First-principles data

Q: What does r2SCAN give for IrAsS (space group Pca2_1)?
A: The per-atom electron population of the occupied Ir(5d) states is 7.9, the occupied Ir 5d band center relative to the valence band maximum is -2.43 eV, the per-atom electron population of the occupied As(4s) states is 1.6, the occupied As 4s band center relative to the valence band maximum is -10.73 eV, the per-atom electron population of the occupied As(4p) states is 3.3 and the occupied As 4p band center relative to the valence band maximum is -3.56 eV.

Q: What does r²SCAN+rVV10 give for NaRbFrSb (space group P-3m1)?
A: The per-atom electron population of the occupied Rb(4p) states is 6.0, the occupied Rb 4p band center relative to the valence band maximum is -12.01 eV, the per-atom electron population of the occupied Sb(5s) states is 1.8, the occupied Sb 5s band center relative to the valence band maximum is -7.19 eV, the per-atom electron population of the occupied Sb(5p) states is 4.7 and the occupied Sb 5p band center relative to the valence band maximum is -0.40 eV.